Calculated properties

## zinc-blende SiGe (#216), Zn(i) diffusion, an ordered alloy, path: the lowest for long-range travel, charge 0
DFT-HSE06 results
remark: not checked against measurements
diffusion energy barrier: 1.09 eV
pressure derivative of the migration barrier, dE_m/dP: 2.2 Å³
dE_m/dε for in-plane biaxial strain, (001) plane (ε > 0 in tension): -15 meV/%
(∂Em/∂ε)_min over orientations, uniaxial stress along [110], tension positive: -59 meV/%
upper limit over orientations of the slope of hopping barrier versus tensile strain, uniaxial loading along [110]: 45 meV/%

## zircon-type HfSiO4, C(i) diffusion, path: the lowest for long-range travel along one line, charge -2
DFT-PBEsol results
remark: not checked against measurements
diffusion energy barrier: 1.06 eV

## TiSi2 (Cmcm), interstitial Si
RPBE results
remark: the same calculation in r2SCAN missed its lab check on diffusion in compounds
migration energy along a: 0.73 eV
diffusion activation energy Q along the a axis, defect formation plus migration, stoichiometric composition at 300 °C: 4.77 eV
migration energy along the b axis: 1.33 eV
activation energy for diffusion along b (formation + migration), stoichiometric crystal at 300 °C: 5.37 eV
migration barrier along c: 0.95 eV
c-axis diffusion activation energy Q, E_f + Em, stoichiometric composition at 300 °C: 4.99 eV

## Ru (#194), vacancy-assisted silicon migration, on the Ru sublattice, in a pair with one Ru vacancy
PBEsol on r²SCAN geometries results
remark: not checked against measurements
in-plane migration barrier, (001) plane: 1.85 eV
upper bound on the migration barrier for three-dimensional diffusion: 1.87 eV
E_saddle,max (solute hops) − E_min (solute–vacancy pair): 0.67 eV
solute–vacancy binding enthalpy at 0 K (positive when the pair is bound): 0.33 eV

## rock-salt TiC (#225), B(i) diffusion, path: the lowest for long-range travel
RPBE results
remark: not checked against measurements
diffusion energy barrier: 1.33 eV
pressure derivative of the migration barrier, dE_m/dP: 3.7 Å³
dE_m/dε for in-plane biaxial strain, (001) plane (ε > 0 in tension, min. over orientations): -181 meV/%
biaxial strain sensitivity of the activation energy for migration, (001) plane, tension positive, signed maximum over orientations: -35 meV/%
(∂Em/∂ε)_min over orientations, uniaxial stress along [100], tension positive: -73 meV/%
upper limit over orientations of the slope of hopping barrier versus tensile strain, uniaxial loading along [100]: 45 meV/%

## sinoite (Si2N2O), Na(i) diffusion, path: the lowest for long-range travel along one line, charge +1
DFT-PBEsol results
remark: not checked against measurements
diffusion energy barrier: 0.50 eV
pressure derivative of the migration barrier, dE_m/dP: 4.4 Å³
dE_m/dε for in-plane biaxial strain, (001) plane (ε > 0 in tension): -50 meV/%
slope of the hopping barrier versus tensile strain for uniaxial loading along [100]: 14 meV/%

## PtAl (#198), aluminum self-interstitial
DFT-r2SCAN results
remark: this method missed its lab check on diffusion in compounds; its lowest form is Al on Pt's site plus Pt interstitial
diffusion energy barrier: 0.57 eV
diffusion activation energy Q, E_f + Em, stoichiometric composition at 300 °C: 5.25 eV
migration barrier Em (reference: lowest metastable intermediate on the minimum-energy path): 0.02 eV

## diffusion of the Si vacancy along the coincidence interface of tetragonal WSi2(110) with Ta-terminated WC-type TaN(0001), matched at 4:9 surface cells, rotated by 0.2°, TaN strained by 3.1% and 2.3%
DFT-PBEsol results
remark: the same calculation in r2SCAN missed its lab check; an idealized interface
migration energy barrier in the [-111] direction: 1.05 eV
activation energy for in-plane migration normal to [-111]: 1.31 eV
minimum migration barrier over directions, relative to the bulk value: 0.37 eV
migration barrier in the easiest direction minus the bulk's, plus the segregation energy: -0.88 eV

## beta-SiC, P(i) diffusion, path: the lowest for long-range travel, charge +1
DFT-PBEsol results
remark: a change of spin could lower the barrier; not checked against measurements
diffusion energy barrier: 1.82 eV

## Ni2Si (#62), Ni–Si vacancy pair
DFT-PBEsol results
remark: the same calculation in r2SCAN missed its lab check on diffusion in compounds; a lower path may exist
migration barrier along c: 1.05 eV
c-axis diffusion activation energy Q, E_f + Em, stoichiometric composition at 300 °C: 3.02 eV
activation energy for c-axis migration, measured from the lowest-lying metastable configuration on the path: 0.96 eV

## Al3Hf (#139), vacancy on the aluminum sublattice, D0₂₂ phase
DFT-r2SCAN results
remark: this method missed its lab check on diffusion in compounds
basal-plane migration energy: 1.26 eV
activation enthalpy of diffusion perpendicular to c, ΔHf + ΔHm, at stoichiometry and 300 °C: 3.41 eV
migration barrier along c: 1.26 eV
c-axis diffusion activation energy Q, E_f + Em, stoichiometric composition at 300 °C: 3.41 eV

## NiSi (#62), vacancy-assisted palladium migration, substitutional on the Si site, paired with a Si vacancy, b < a < c setting
DFT-r2SCAN results
remark: not checked against measurements; an upper bound; activation energies built on it missed their lab check
diffusion barrier along [010]: 1.25 eV
upper bound on the migration barrier for three-dimensional diffusion: 1.41 eV
E_saddle,max (solute hops) − E_min (solute–vacancy pair): 0.45 eV

## TiN (#225), Ni(i) diffusion
HSE06 on r²SCAN geometries results
remark: not checked against measurements; a hybrid on so coarse a k-mesh is unreliable in a metal
migration barrier in all three dimensions: 1.10 eV

## aluminum vacancy on the Al/Lu-terminated (111) surface of Cu3Au-type Al3Lu, unreconstructed
DFT-r2SCAN results
remark: this method missed its lab check on pure metals' adatoms; this ideal face wouldn't be stable in equilibrium
migration energy Em: 1.22 eV
Q (E_f + Em) for the stoichiometric crystal at 300 °C: 1.93 eV
migration barrier counted from the lowest metastable state on its path: 1.04 eV

## TaSi2 (#180), vacancy-assisted gold migration, on the Si sublattice, in a pair with one Si vacancy
optB86b-vdW on r²SCAN geometries results
remark: not checked against measurements; activation energies built on it missed their lab check
in-plane migration barrier, (001) plane: 0.86 eV
upper bound on the migration barrier for three-dimensional diffusion: 0.88 eV
E_saddle,max (solute hops) − E_min (solute–vacancy pair): 0.74 eV

## Pd2Si (#189), Pd_Si-V_Si pair
DFT-r2SCAN results
remark: this method missed its lab check on diffusion in compounds; a lower path may exist; may not be converged with the cell's size; the crystal distorts easily, so it may depend on the cell
basal-plane migration energy: 1.81 eV
activation enthalpy of diffusion perpendicular to c, ΔHf + ΔHm, at stoichiometry and 300 °C: 4.79 eV